Calculated properties

Formula & System & Functional & Remark & Initial-state contribution to the defect-induced N 1s binding-energy shift of an atom 2.8 Å from the defect's center [eV] & Initial-state contribution to the defect-induced Si 2p binding-energy shift of an atom 2.9 Å from the defect's center [eV] & Defect-induced chemical shift of the silicon 2p binding energy (initial state, one atom, lower-valued of 2 environments at 3.2 Å from the defect centre) [eV] & Initial-state ΔBE(Si 2p) due to the defect (single atom, higher ΔBE of 2 site types 3.2 Å from defect center) [eV] & Initial-state contribution to the defect-induced O 1s binding-energy shift of an atom 3.3 Å from the defect's center [eV] & Initial-state contribution to the defect-induced N 1s binding-energy shift of an atom 3.3 Å from the defect's center [eV] \\
\hline
Si4O5N2 on Si(001) & Si dangling bond (backed by two N and one O) with added OH (charge 0; 4.2 Å into the amorphous Si4O5N2 from the interface; nearest its centre are O at 0.5 Å, H at 1.0 Å and Si at 1.3 Å) in a stack & PBEsol on HSE06 geometries & atoms' shifts narrowly missed their lab check; one small model of the interface & -0.14 & 0.03 & 0.03 & 0.13 & 0.07 & -0.13 \\